At the GGA-PBEsol level, Sb_As in Sr2Ru2As2N (No. 12) (1 in 8) shows a substitution energy of 0.66 eV.

According to GGA-PBEsol, Pb substituting for Ta (site 2 of 5) in Ta11Nb (Cmmm) (4.55% Pb) has a density of states within about 0.4 eV of the Fermi level of 1.076 states/eV per atom.

At the HSE level, a (1 0 1)-oriented surface of PdFeOTe (No. 129) (3.5 Å film) (remark: doubtful: it includes the strain energy of another functional's geometry) shows a surface energy of 0.35 J/m2.

At the r2SCAN+SOC level, a (0 0 1)-oriented surface of lanthanum oxide LaO3 (No. 63) (8.3 Å film) shows an ionization energy of 4.45 eV.

At the r2SCAN+rVV10 level, Nb substituting for Sn (site 2 of 2) in SnSiGe2 (Pmc21) (1 in 8) shows a substitution energy of 2.05 eV.

At the GGA-PBEsol level, Zn2SeTe (No. 122) shows a volume of 25.0 Å³/atom.

According to GGA-PBEsol, a (0 0 1)-oriented surface of Rh2Ni3 intermetallic (No. 71) (6.4 Å film) has a surface energy of 2.52 J/m2.

According to r²SCAN, Zn substituting for B in chalcopyrite CuBS2 (1 in 10) has a lattice constant a of 5.011 Å, a lattice constant c of 9.232 Å, a mean distance from the doped site to its 4 nearest neighbours of 2.251 Å and a change in volume per atom of 3.048 %.

Measurements on CuFe2S3 (cubanite, Pnma) find a density of 4.11 g/cm³. According to r²SCAN, the copper iron sulfide CuFe2S3 (No. 62) has a lattice constant a of 5.987 Å, a lattice constant b of 9.963 Å, a lattice constant c of 6.136 Å, a density of 4.925 g/cm³, a mean distance to the nearest neighbour of 2.133 Å and a shortest distance between two atoms of 2.095 Å.

At the r²SCAN level, V_Cs^0 in cesium titanium antimonide Cs2TiSb2 (No. 72) (30-atom cell, from the pure elements) shows a defect formation energy of 2.01 eV.

At the r²SCAN level, a (0 1 0)-oriented surface of Al4CO4 (No. 36) (8.6 Å film) shows a surface energy of 2.75 J/m2.

At the r²SCAN level, a neutral Ga vacancy (next to 3 Ga, 2 Pt and 4 Zr) in ZrPtGa2 (Pnma) (32-atom cell) shows a density of states within about 0.4 eV of the Fermi level of 0.333 states/eV per atom.